First-principles data

Compound	Space group	System	Theory	Result
Pt<sub>2</sub>NbGe<sub>2</sub>	I4/mmm, #139	-	DFT-r2SCAN	density of states within about 0.2 eV of the Fermi level 0.900 states/eV per atom
ZrAgZn	P-62m, #189	sheared by +2.4% between the [0001] and [1-100] axes	BEEF-vdW	density of states within about 0.2 eV of the Fermi level 0.854 states/eV per atom; energy relative to the unstrained cell 1.124 meV/atom; shear stress 0.852 GPa
MnRu<sub>3</sub>Al<sub>2</sub>	P4/mmm, #123	with the lattice vectors of MnCo<sub>3</sub>Al<sub>2</sub>	DFT-PBEsol	density of states within about 0.2 eV of the Fermi level 0.584 states/eV per atom; spin polarisation near the Fermi level 35.53 %; largest spin moment on one atom 1.986 μB; magnetocrystalline anisotropy (positive for an easy axis) -0.012 meV/atom; magnetocrystalline anisotropy per volume (positive for an easy axis) -0.171 MJ/m³; orbital moment of the most magnetic element 0.024 μB
CoCu<sub>3</sub>Al<sub>6</sub>	P3m1, #156	-	DFT-PBEsol	density of states within about 0.2 eV of the Fermi level 0.191 states/eV per atom; shear modulus (Hill average) 84.61 GPa; Young's modulus (Hill average) 207.0 GPa; elastic constant C11 230.9 GPa; elastic constant C12 83.49 GPa; elastic constant C13 49.99 GPa
Cu<sub>3</sub>Ni	P6<sub>3</sub>/mmc, #194	-	MS-PBEl	density of states within about 0.2 eV of the Fermi level 0.494 states/eV per atom
Pd3Cd	Pm-3m	-	optB88-vdW	density of states within about 0.2 eV of the Fermi level 1.037 states/eV per atom; mean Fermi velocity 3.629 10⁵ m/s
CuAu<sub>5</sub>Ga<sub>2</sub>Bi<sub>2</sub>	P3m1, #156	-	DFT-PBEsol	density of states within about 0.2 eV of the Fermi level 0.355 states/eV per atom
beta1-Cu<sub>3</sub>Al	Fm-3m, #225	uniaxially strained by +1% along [111]	DFT-r2SCAN	density of states within about 0.2 eV of the Fermi level 0.255 states/eV per atom; mean Fermi velocity 12.26 10⁵ m/s; energy relative to the unstrained cell 0.939 meV/atom; uniaxial stress, positive in tension 2.713 GPa